First-principles data

uncovered W(110) vs. NH$_{2}$/NH-terminated amorphous Si$_{3}$N$_{4}$ (4.3 and 4.3 per nm² respectively), initial uptake of methoxo(methyl)bis(methylcyclopentadienyl)hafnium after the inhibitor trimethoxy(propyl)silane (100 Pa; a full layer wherever it stays), p$_{precursor}$ = 10 Pa by transition-state theory on optB88-vdW//r2SCAN+rVV10 (no better than guessing on published processes) (remark: r2SCAN+rVV10 missed its lab check on sticking probabilities; first steps on ideal surfaces, not a film's selectivity; one patch of a glass that a learned potential made; the limits are for a further step that takes 1 s or no time; the slab has a lower form; this approach missed its lab check on selectivity) → lower limit of log10 of the uptake rate on W(110) over that on Si3N4 (150 °C) -8.1, upper limit of log10 of the uptake rate on W(110) over that on Si3N4 (150 °C) 6.7